{"compound": "ordered W0.75Mo0.25O3", "space_group": "P4, #75", "system": "uniaxial strain ∥ [001]: -1%", "method": "DFT (PBE)", "⟨ε⊥⟩ [%]": 0.172}
{"compound": "tetragonal SrTiO3", "space_group": "I4/mcm, #140", "system": "uniaxial strain ∥ [001]: +1%", "method": "DFT (PBEsol)", "⟨ε⊥⟩ [%]": -0.288}
{"compound": "Sb2B3N5", "space_group": "R3m", "system": "-1% uniaxial strain along [0001]", "method": "DFT (PBEsol)", "⟨ε⊥⟩ [%]": 0.052}
{"compound": "La3Ta2N3O4", "space_group": "I-4m2, #119", "system": "uniaxial strain ∥ [110]: -2.25%", "method": "r2SCAN meta-GGA", "⟨ε⊥⟩ [%]": 0.781}
{"compound": "MoReSn2S8", "space_group": "P3m1, #156", "system": "uniaxial strain ∥ [11-20]: -2.4%", "method": "PBE+D3(BJ)", "⟨ε⊥⟩ [%]": 0.635}
{"compound": "ordered Ta0.25Nb0.75N", "space_group": "P-6m2, #187", "system": "uniaxial strain ∥ [0001]: +1.5%", "method": "DFT (PBEsol)", "⟨ε⊥⟩ [%]": -0.263}
{"compound": "ZnV2O4", "space_group": "I41/amd", "system": "-1.2% uniaxial strain along [110]", "method": "DFT (PBE)", "⟨ε⊥⟩ [%]": 0.444}
{"compound": "FeCo3PtNi3", "space_group": "P4mm, #99", "system": "uniaxial strain ∥ [001]: -1%", "method": "DFT (PBE)", "⟨ε⊥⟩ [%]": 0.371}
{"compound": "Hf2Ti2C3N", "space_group": "R3m, #160", "system": "uniaxial strain ∥ [1-100]: +0.8%", "method": "DFT (PBE)", "⟨ε⊥⟩ [%]": -0.158}
{"compound": "anti-Ruddlesden–Popper Ca4As2O", "space_group": "I4/mmm, #139", "system": "uniaxial strain ∥ [001]: +2%", "method": "DFT (PBEsol)", "⟨ε⊥⟩ [%]": -0.359}
{"compound": "alpha-As", "system": "uniaxial strain ∥ [1-100]: -2.4%", "method": "PBE+D3(BJ)", "⟨ε⊥⟩ [%]": 0.822}
{"compound": "LiFe2ZnAs2", "space_group": "P4mm, #99", "system": "uniaxial strain ∥ [001]: +2%", "method": "DFT (PBE)", "⟨ε⊥⟩ [%]": -0.472}
{"compound": "CSi5N8", "space_group": "I-4", "system": "-1% uniaxial strain along [001]", "method": "DFT (PBEsol)", "⟨ε⊥⟩ [%]": 0.319}
{"compound": "InGaSb2", "space_group": "P3m1", "system": "+1.5% uniaxial strain along [1-100]", "method": "DFT (PBE)", "⟨ε⊥⟩ [%]": -0.342}
{"compound": "tetragonal ZrO2", "system": "uniaxial strain ∥ [001]: +1%", "method": "DFT (PBEsol)", "⟨ε⊥⟩ [%]": -0.106}
{"compound": "MnNi3", "space_group": "P4/mmm", "system": "-0.8% uniaxial strain along [001]", "method": "DFT (PBE)", "⟨ε⊥⟩ [%]": 0.310}